First-principles data

Task: estimate the DFT (r2SCAN) result for V_N defect in the interface region of Si3N4 on GaN(1-100) (3.5 Å into the amorphous Si3N4 from interface 2, at a site bonded to 3 Si) (remark: one site in one model; a metastable level in HSE06; the defect moves or rebonds away from this site; the same calculation in HSE06 missed its lab check).
Answer: ε(0/-1) − E_VBM, GaN 2.31 eV

Task: estimate the DFT (r2SCAN) result for a Ga-site vacancy close to the SiO2/GaN(1-100) interface (3.4 Å into the GaN from interface 2, at a site bonded to 4 N) (remark: one site in one model; a metastable level in HSE06; a broken-symmetry spin state; the same calculation in HSE06 missed its lab check).
Answer: ε(+1/0) − E_VBM, GaN 0.08 eV